HfV4Mo in F-43m was studied in DFT (r2SCAN), where its d ln M/d ln V equals 14.8 and its B equals 188 GPa. Within DFT (r2SCAN), orthorhombic V3CoN in Cmcm is found to have a d ln M/d ln V of 2.11 and a B of 237 GPa.